{"formula": "NaLiH₈N₆C₆O₈", "sg": "P1", "xc": "PBE+D3(BJ)", "NaH₄N₃C₃O₄–LiH₄N₃C₃O₄ mixing energy (P-1 endmembers as reference) [meV atom⁻¹]": 3.107}